amorphous indium zinc oxide with an atomic In:Zn ratio of 1:5, O atom (bonded to 2 In and 2 Zn; 3.65 Å from the defect) at an O vacancy holding two H (charge +2; as one H on metal and a hydroxyl; the missing O was bonded to 4 Zn; nearest metals Zn at 1.9 Å, Zn at 2.0 Å, Zn at 2.2 Å, Zn at 2.4 Å and Zn at 2.7 Å) | r2SCAN (remark: such values missed their lab check; a learned potential made the glass) | ¹⁷O quadrupole coupling constant (C_Q) 1.81 MHz | quadrupolar asymmetry 0.55
amorphous In-Ga-Zn oxide (In:Ga:Zn = 10:1:1), O atom (bonded to 2 In and 1 Ga; 3.17 Å from the defect) at an O vacancy (charge 0; the missing O was bonded to 2 In, 1 Ga and 1 Zn; nearest metals In at 1.4 Å, Ga at 1.7 Å, In at 2.5 Å, Zn at 2.6 Å and In at 3.5 Å) | HSE06 on r²SCAN geometries (remark: such values missed their lab check; a learned potential made the glass) | ¹⁷O quadrupole coupling constant (C_Q) -4.02 MHz